Calculations on SrMgAgSn2 (I-4m2) (uniaxial strain ∥ [001]: +3%) with DFT (PBEsol) (remark: without LO-TO splitting) yield a highest zone-center phonon of 230 cm⁻¹.
With DFT (PBEsol), we obtain for Sc2ZnGeN4 (I-4) a shear modulus (Hill average) of 52.57 GPa, a Young's modulus (Hill average) of 142.0 GPa, an elastic constant C11 of 204.2 GPa, an elastic constant C12 of 135.9 GPa and an elastic constant C13 of 140.1 GPa.